Computed values

## uncharged aqueous species [Sc(C4H3O6)(H2O)4], distorted capped trigonal prismatic, singlet, ligand bound by 1 alcohol O and 2 carboxyl O, protonated at alcohol O; ligand, in any protonation state: L-tartrate
B3LYP-D4/C-PCM with no outer waters results
O-H bond length of the most positive H: 0.971 Å
zero-point energy: 466.3 kJ/mol
coordination number of Sc: 7